First-principles data

Pb5HgSe6 (C2/m) by r²SCAN => V/N 29 Å³/atom
VNi6Ge6 (P6/mmm), constrained to the HfNi6Ge6 lattice by MACE-MPA-0 (machine-learned potential) => G_Hill 49.26 GPa, E_VRH 129.7 GPa, elastic stiffness constant C11 171.9 GPa, elastic stiffness constant C12 78.91 GPa, elastic stiffness constant C13 78.89 GPa, elastic stiffness constant C33 263.1 GPa
Zr2AuIn3 (R-3m) by PET-OMat-S (machine-learned potential) => bulk modulus K 100 GPa
MnFeAu4Pd3 (P-1), P-1 configuration, 67% heteroatomic pairs by HSE => calculated energy gap 0.0 eV
tetrabromogermane (I-42m), at 4.5 GPa by rVV10 (remark: doubtful) => reciprocal of the direction-averaged inverse hole effective mass 0.592 m_e
NbRu2Zn (Fm-3m) by GGA-PBEsol => elastic stiffness constant C44 115.2 GPa, Poisson's ratio (Voigt–Reuss–Hill average) 0.336, longitudinal sound speed in the polycrystalline material 5.864 km s⁻¹, transverse wave speed c_T in a polycrystalline solid 2.913 km s⁻¹, Θ_D (elastic) 401.3 K
Sr3HfTiO7 (I4mm), +0.75% (110) biaxial strain by r²SCAN => cell length a 4.023 angstrom, cell parameter along the c axis 20.73 angstrom, crystal density 5.951 g/cm³, avg. NN distance r_NN 2.142 angstrom, shortest Ti–neighbor distance in the first coordination shell 1.932 angstrom, distance from Ti to its farthest first-shell neighbor 2.012 angstrom
ordered W0.6Mo0.4N (Cm), +1% (001) biaxial strain by r²SCAN => distance from N to its farthest first-shell neighbor 2.255 angstrom, lattice strain perpendicular to the (001) planes -0.849 %